low-density amorphous InGaZnO₄ (5.53 g/cm³), O atom (bonded to 3 In and 1 Zn at 1.92 to 2.37 Å), defect-free, quenched sample 7 | r2SCAN with semicore states (remark: such values missed their lab check; a learned potential made the glass) | C_Q(¹⁷O) -2.64 MHz